| Crystal | Symmetry | Case | Theory | Remark | Result |
|---|---|---|---|---|---|
| bare W(110) | - | C atom (in CH3S; bonded to 3 H and S) of reacted MeSH (split into CH3S (on W) and H (on W)), coverage 0.88 per nm² | r²SCAN on r²SCAN+rVV10 geometries | other products may be lower | Q_Bader of C (ground state) -0.16 e; C Bader charge (core-hole state, incl. hole charge) -1.09 e; Bader electrons gained by the adsorbate upon core-hole creation (overestimates the charge transfer) 0.74 |
| dried a-SiO2 with strained, exposed Si atoms and 1.4 free OH groups per nm² | - | C atom (in C2H4O; bonded to 3 H and C) of reacted MeCHO (inserted into a surface Si-O bond), coverage 0.69 per nm² | r²SCAN on r²SCAN+rVV10 geometries | one small patch, and a learned potential made the glass; the surface is metastable, as it has a lower form; other products may be lower | Q_Bader of C (ground state) -0.05 e; C Bader charge (core-hole state, incl. hole charge) -1.09 e; Bader electrons gained by the adsorbate upon core-hole creation (overestimates the charge transfer) 0.16 |
| clean (100) surface of TiN | - | C atom (in C9H17HfN2; bonded to 3 H and N; one of 4 alike) of the adsorbed product of the step HfCp(NMe2)3 → Hf(C5H5)(NMe2)2* + NMe2*, coverage 0.86 per nm² | r²SCAN on r²SCAN+rVV10 geometries | the program warned about the relaxation's electronic state; the product may have lower forms; the hole is probably overscreened in this small cell | C Bader charge (core-hole state, incl. hole charge) -0.79 e; Bader electrons gained by the adsorbate upon core-hole creation (overestimates the charge transfer) 0.70 |
| adsorbate-free Ru (0001) facet | - | C atom (in C6H5CoO; bonded to H, 2 C and Co; one of 5 alike) of reacted CoCp(CO)2 (split into C6H5CoO (on Ru) and CO (on Ru)), coverage 0.99 per nm² | r²SCAN on r²SCAN+rVV10 geometries | other products may be lower | Q_Bader of C (ground state) -0.15 e; C Bader charge (core-hole state, incl. hole charge) -1.25 e; Bader electrons gained by the adsorbate upon core-hole creation (overestimates the charge transfer) 0.78; spread of the C 1s initial-state shifts across like atoms (highest minus lowest) 0.12 eV |
| bare Co(0001) | - | C atom (in C6H18N3Si; bonded to 3 H and N; one of 6 alike) of reacted SiH(NMe2)3 (split into C6H18N3Si (on Co) and H (on Co)), coverage 1.19 per nm² | r²SCAN on r²SCAN+rVV10 geometries | other products may be lower; the hole is probably overscreened in this small cell; a charge-transfer final state, so the main line may lie higher | C Bader charge (core-hole state, incl. hole charge) -0.76 e; Bader electrons gained by the adsorbate upon core-hole creation (overestimates the charge transfer) 0.73 |
| adsorbate-free Cu (111) facet | - | C atom (bonded to 3 H and C) of intact adsorbed BuSH, coverage 1.14 per nm² | r²SCAN on r²SCAN+rVV10 geometries | - | Q_Bader of C (ground state) 0.07 e |
| H-terminated Si0.5Ge0.5(100)-(2×1) (one H per dimer atom) | - | C atom (in C9H24HfN3; bonded to 3 H and N; one of 3 alike) of the adsorbed product of the step Si-H* + Hf(NEtMe)4 → Si-Hf(NEtMe)3* + HNEtMe, coverage 0.82 per nm² | r²SCAN on r²SCAN+rVV10 geometries | one random arrangement of the alloy; the product may have lower forms | Q_Bader of C (ground state) 0.39 e; C Bader charge (core-hole state, incl. hole charge) -0.76 e; Bader electrons gained by the adsorbate upon core-hole creation (overestimates the charge transfer) 0.14; spread of the C 1s initial-state shifts across like atoms (highest minus lowest) 0.23 eV |
| unpassivated silicon (100) in the p(2×2) tilted-dimer structure | - | C atom (in C4H10Al; bonded to 3 H and C; one of 2 alike) of reacted AlEt3 (split into C4H10Al (on Si) and C2H5 (on Si)), coverage 0.85 per nm² | r²SCAN on r²SCAN+rVV10 geometries | other products may be lower | Q_Bader of C (ground state) 0.15 e; C Bader charge (core-hole state, incl. hole charge) -1.07 e; Bader electrons gained by the adsorbate upon core-hole creation (overestimates the charge transfer) 0.21; spread of the C 1s initial-state shifts across like atoms (highest minus lowest) 0.30 eV |
| (0001) surface of β-Si3N4 with NH2 and NH coverages of 6.0 and 6.0 nm⁻² | - | C atom (in C4H10Al; bonded to 2 H, C and Al; one of 2 alike) of the adsorbed product of the step N-H* + AlEt3 → N-AlEt2* + C2H6, coverage 0.67 per nm² | r²SCAN on r²SCAN+rVV10 geometries | the product may have lower forms | Q_Bader of C (ground state) -0.56 e; C Bader charge (core-hole state, incl. hole charge) -1.29 e; Bader electrons gained by the adsorbate upon core-hole creation (overestimates the charge transfer) 0.15; spread of the C 1s initial-state shifts across like atoms (highest minus lowest) 0.14 eV |
| bare α-Al2O3 (0001) substrate | - | C atom (in C2H6N; bonded to 3 H and N; one of 2 alike) of reacted SiMe2(NMe2)2 (split into C4H12NSi (on Al and O) and C2H6N (on Al)), coverage 0.73 per nm² | r²SCAN on r²SCAN+rVV10 geometries | other products may be lower | Q_Bader of C (ground state) 0.36 e; C Bader charge (core-hole state, incl. hole charge) -0.76 e; Bader electrons gained by the adsorbate upon core-hole creation (overestimates the charge transfer) 0.09 |
| adsorbate-free Mo (110) facet | - | C atom (in C12H11Mo; bonded to H and 2 C, and to Mo of the surface) of reacted Mo(C6H6)2 (split into C12H11Mo (on Mo) and H (on Mo)), coverage 0.89 per nm² | r²SCAN on r²SCAN+rVV10 geometries | other products may be lower | Q_Bader of C (ground state) -0.24 e; C Bader charge (core-hole state, incl. hole charge) -1.24 e; Bader electrons gained by the adsorbate upon core-hole creation (overestimates the charge transfer) 0.90 |
| amorphous HfO2 with 6.7 OH per nm² | - | C atom (bonded to 3 H and C) of intact adsorbed BuOH, coverage 0.84 per nm² | r²SCAN on r²SCAN+rVV10 geometries | one small patch, and a learned potential made the glass | Q_Bader of C (ground state) -0.01 e; C Bader charge (core-hole state, incl. hole charge) -1.09 e; Bader electrons gained by the adsorbate upon core-hole creation (overestimates the charge transfer) 0.09 |
| adsorbate-free Ir (111) facet | - | C atom (bonded to 3 C and Pt) of intact adsorbed Pt(MeCp)Me3, coverage 0.98 per nm² | r²SCAN on r²SCAN+rVV10 geometries | - | Q_Bader of C (ground state) -0.12 e; C Bader charge (core-hole state, incl. hole charge) -1.20 e; Bader electrons gained by the adsorbate upon core-hole creation (overestimates the charge transfer) 0.82 |
| clean (10-10) surface of AlN | - | C atom (bonded to 3 H and N; C-N 1.45 Å; one of 2 alike) of intact adsorbed SiH(NMe2)3, coverage 1.08 per nm² | r²SCAN on r²SCAN+rVV10 geometries | at best metastable, as a reacted form is lower | Q_Bader of C (ground state) 0.32 e; C Bader charge (core-hole state, incl. hole charge) -0.73 e; Bader electrons gained by the adsorbate upon core-hole creation (overestimates the charge transfer) 0.14; spread of the C 1s initial-state shifts across like atoms (highest minus lowest) 0.12 eV |
| clean (10-10) surface of GaN | - | C atom (bonded to 3 H and C) of intact adsorbed acetic acid, coverage 1.01 per nm² | r²SCAN on r²SCAN+rVV10 geometries | at best metastable, as a reacted form is lower | Q_Bader of C (ground state) 0.02 e; C Bader charge (core-hole state, incl. hole charge) -1.12 e; Bader electrons gained by the adsorbate upon core-hole creation (overestimates the charge transfer) 0.25 |
| amorphous InGaZnO4 with 6.9 OH per nm² | - | C atom (in C6H15O3Si; bonded to 2 H, O and C; C-O 1.44 Å, C-C 1.52 Å) of the adsorbed product of the step O-H* + Si(OEt)4 → O-Si(OEt)3* + EtOH, coverage 0.86 per nm² | r²SCAN on r²SCAN+rVV10 geometries | one small patch, and a learned potential made the glass; the surface is metastable, as it has a lower form; the product may have lower forms | Q_Bader of C (ground state) 0.52 e; C Bader charge (core-hole state, incl. hole charge) -0.56 e; Bader electrons gained by the adsorbate upon core-hole creation (overestimates the charge transfer) 0.07 |
| gaseous acetylacetone (enol) (Hacac) | - | C atom (bonded to 3 H and C; C-C 1.49 Å), isolated molecule | r²SCAN on r²SCAN+rVV10 geometries | - | Q_Bader of C (ground state) 0.03 e; C Bader charge (core-hole state, incl. hole charge) -1.14 e |
| bare, distorted (100) surface of cubic TaN | - | C atom (bonded to 2 C and O, and to Ta of the surface) of intact adsorbed acetylacetone (enol), coverage 0.65 per nm² | r²SCAN on r²SCAN+rVV10 geometries | the thin slab distorts; the surface is metastable, as it has a lower form; at best metastable, as a reacted form is lower | Q_Bader of C (ground state) 0.11 e; C Bader charge (core-hole state, incl. hole charge) -0.68 e; Bader electrons gained by the adsorbate upon core-hole creation (overestimates the charge transfer) 0.62 |
| hydroxylated monoclinic ZrO2(-111) surface (4.5 bridging OH/nm²) | - | C atom (in C2H7NOZr; bonded to 3 H and N; one of 2 alike) of the adsorbed product of the step (O)2Zr(NMe2)2* + H2O → (O)2Zr(NMe2)(OH)* + HNMe2 (earlier: Zr(NMe2)4 binds at O-H and loses NMe2 as HNMe2, then the grafted group loses NMe2 as HNMe2 to another O-H), coverage 0.75 per nm² | r²SCAN on r²SCAN+rVV10 geometries | the product may have lower forms | Q_Bader of C (ground state) 0.29 e; C Bader charge (core-hole state, incl. hole charge) -0.80 e; Bader electrons gained by the adsorbate upon core-hole creation (overestimates the charge transfer) 0.18; spread of the C 1s initial-state shifts across like atoms (highest minus lowest) 0.17 eV |
| 4H-SiC | P6_3mc, No. 186 | carbon–boron defect pair (C_{i}–B_{Si}), 4H polytype, charge +1, on the Si site with 4 C at 1.88 to 1.89 Å | DFT-r2SCAN | - | Bader charge of one C atom 0.7 Å from the defect center -0.71 e; Bader charge of one C atom 1.8 Å from the defect center -1.78 e; average Bader charge of 2 C atoms 1.9 Å from the defect center (lower-valued of 2 types at that distance) -2.58 e; net Bader charge of one carbon atom located 1.9 Å from the center of the defect, for the higher-valued of 2 kinds of site there -1.75 e; average Bader charge of 2 Si atoms 3.0 Å from the defect center (lower-valued of 2 types at that distance) 2.65 e; net Bader charge of one silicon atom located 3.0 Å from the center of the defect, for the higher-valued of 2 kinds of site there 2.71 e |